Simulation summary

tetragonal tribarium tungstate [I4/m] by r²SCAN+U -> formation energy -2.91 eV per atom
rhombohedral LiRu7N2 [R3m] by r2SCAN meta-GGA -> formation energy -0.08 eV per atom
triclinic Sr5La19Bi3S29 [P1] by r2SCAN meta-GGA -> B0 63 GPa
BaMgO2 [P3121] by r2SCAN meta-GGA -> B0 86 GPa
ilmenite-type magnesium metagermanate, temperature: 300, grain: 20 by r2SCAN meta-GGA -> maximum directional lattice thermal conductivity at 300 K from the Boltzmann transport equation with r2SCAN 18.10 W/mK, mean κ_lat at 300 K with no phonon–isotope scattering (r2SCAN phonon BTE) 17.43 W/mK, 4ph scattering rate Γ_4ph normalised by the total rate for heat-carrying modes at 300 K (BTE with r2SCAN force constants) 2.8 %, r2SCAN BTE mean free path Λ50 at 50% thermal conductivity accumulation at 300 K 66.5 nm, κ_lat along the a axis at 300 K from the phonon Boltzmann equation in r2SCAN 18.10 W/mK, κL along b at 300 K (r2SCAN, phonon BTE) 18.10 W/mK
triclinic (B3P4H16)(BF4) [P1] by r²SCAN+rVV10 -> formation energy -0.70 eV per atom
rhombohedral Y3RuO6 [R-3] by r2SCAN meta-GGA -> r2SCAN BTE mean free path Λ50 at 50% thermal conductivity accumulation at 300 K 71.8 nm, 4ph scattering rate Γ_4ph normalised by the total rate for heat-carrying modes at 300 K (BTE with r2SCAN force constants) 3.0 %
tetragonal ThCoGe3 [I4mm] by r2SCAN meta-GGA -> average volume per atom 18.2 Å³/atom